Simulation summary

* otherwise hydrogen-terminated Si(001) 2x1 surface with rebonded SB-type steps, reaction Si2H6(g) → Si2H5* + H* (dissociative adsorption) at two neighbouring rebonded atoms at a step's foot (bare Si and bare Si), 4.73 nm² slab cell: r²SCAN+rVV10 Si-Si bond length of the newly formed bond in the product 2.34 Å, interatomic distance of the newly created H-Si bond in the reaction product 1.49 Å